Calculated properties

According to r2SCAN+rVV10//rev-vdW-DF2, the ruthenium (0001) surface with adsorbed C6H6 (supercell area of 1.02 nm²) (remark: not checked against measurements; a forced packing, past saturation) has a mean adsorption energy (per adsorbate, negative for favorable adsorption) at a surface density of 3.9 nm⁻² of -0.77 eV.